Calculated properties

compound, symmetry, case, measured, functional, remark, result
ScPdAuZn, F-43m, -, -, mTASK, -, average DOS within approximately ±0.2 eV of the Fermi level 0.402 states/eV per atom; mean carrier speed at the Fermi energy 8.285 10⁵ m/s
WTa2(110) slab, "Cmcm, No. 63", 9.4 Å thin film, -, r²SCAN, -, average DOS within approximately ±0.2 eV of the Fermi level 0.900 states/eV per atom
Co2Ni, I4/mmm, "(100) surface, 6.1 Å film", -, r²SCAN, -, average DOS within approximately ±0.2 eV of the Fermi level 0.875 states/eV per atom; spin polarisation of the electronic states near the Fermi level -71.16 %; maximum atom-resolved spin moment 2.014 μ_B
Cu6PdPt5(001) slab, "P2/m, No. 10", 19.5 Å thin film, -, r2SCAN+D3(BJ)-ATM, -, average DOS within approximately ±0.2 eV of the Fermi level 0.834 states/eV per atom
MoNbN(100) slab, "P4/nmm, No. 129", 7.7 Å thin film, -, r²SCAN, -, average DOS within approximately ±0.2 eV of the Fermi level 0.645 states/eV per atom
SnGa8(110) slab, "I4/mmm, No. 139", 12.3 Å thin film, -, HLE17, doubtful, average DOS within approximately ±0.2 eV of the Fermi level 0.373 states/eV per atom
Au3V(110) slab, "P4/nmm, No. 129", 4.4 Å thin film, -, r²SCAN, -, average DOS within approximately ±0.2 eV of the Fermi level 0.609 states/eV per atom
Cu2HoSi2, "I4/mmm, No. 139", -, "ordered moment = 6.5 μB (for Ho, neutron diffraction)", r²SCAN, -, average DOS within approximately ±0.2 eV of the Fermi level 0.534 states/eV per atom; spin polarisation of the electronic states near the Fermi level -57.79 %; maximum atom-resolved spin moment 3.850 μ_B
Ba2In3Bi2, C2/m, "(100) surface, 17.3 Å film", -, GGA-PBEsol, -, average DOS within approximately ±0.2 eV of the Fermi level 0.515 states/eV per atom
V2MoCr, P4/mmm, -, -, GGA-PBEsol, -, average DOS within approximately ±0.2 eV of the Fermi level 0.783 states/eV per atom; mean carrier speed at the Fermi energy 5.081 10⁵ m/s
Pd4Pt4Mg, "I4/mmm, No. 139", -, -, LDA, -, average DOS within approximately ±0.2 eV of the Fermi level 1.110 states/eV per atom
ordered InAs0.5Sb0.5, "C2/m, No. 12", -, -, r2SCAN+SOC, -, average DOS within approximately ±0.2 eV of the Fermi level 0.498 states/eV per atom
SnCoY(100) slab, "Pnma, No. 62", 7.2 Å thin film, -, GGA-PBEsol, -, average DOS within approximately ±0.2 eV of the Fermi level 0.661 states/eV per atom
Bi2CoLa4(100) slab, "I4/mmm, No. 139", 12.4 Å thin film, -, SOGGA, -, average DOS within approximately ±0.2 eV of the Fermi level 0.881 states/eV per atom
ZnRh2Mo, "P4/mmm, No. 123", -, -, LDA, -, average DOS within approximately ±0.2 eV of the Fermi level 0.623 states/eV per atom; mean carrier speed at the Fermi energy 5.293 10⁵ m/s; G_Hill 125.2 GPa; Young's modulus (Voigt–Reuss–Hill average) 323.5 GPa; single-crystal elastic constant C11 464.3 GPa; single-crystal elastic constant C12 134.1 GPa
Rh3Ir(100) slab, "I4/mmm, No. 139", 9.5 Å thin film, -, rev-vdW-DF2, doubtful, average DOS within approximately ±0.2 eV of the Fermi level 1.406 states/eV per atom
AlIn2Sb3(010) slab, "Cm, No. 8", 5.8 Å thin film, -, HSE12s+SOC, -, average DOS within approximately ±0.2 eV of the Fermi level 0.292 states/eV per atom
CuUGe(11-20) slab, "P-6m2, No. 187", 4.1 Å thin film, -, r²SCAN, -, average DOS within approximately ±0.2 eV of the Fermi level 0.809 states/eV per atom; spin polarisation of the electronic states near the Fermi level 44.30 %; maximum atom-resolved spin moment 2.500 μ_B
TiPd2, I4/mmm, "(001) surface, 8.6 Å film", -, r2SCAN+SOC, -, average DOS within approximately ±0.2 eV of the Fermi level 0.900 states/eV per atom
Zr4Hf4Sc3(001) slab, "Immm, No. 71", 17.4 Å thin film, -, HSE03, -, average DOS within approximately ±0.2 eV of the Fermi level 1.030 states/eV per atom
NiZr2P2(10-10) slab, "P6_3/mmc, No. 194", 13.0 Å thin film, -, r²SCAN, -, average DOS within approximately ±0.2 eV of the Fermi level 0.329 states/eV per atom
Sn8Co, "P-62m, No. 189", -, -, r2SCAN+rVV10, -, average DOS within approximately ±0.2 eV of the Fermi level 0.508 states/eV per atom
Al3Pt2Rh, -, "(110) slab, ≈8 Å thick, Al → Ru substitution at the outermost Al sites", -, HSE, -, average DOS within approximately ±0.2 eV of the Fermi level 0.394 states/eV per atom; spin polarisation of the electronic states near the Fermi level -10.08 %; maximum atom-resolved spin moment 2.185 μ_B
BaIr2As2, I4/mmm, -, -, HSEsol, -, average DOS within approximately ±0.2 eV of the Fermi level 0.438 states/eV per atom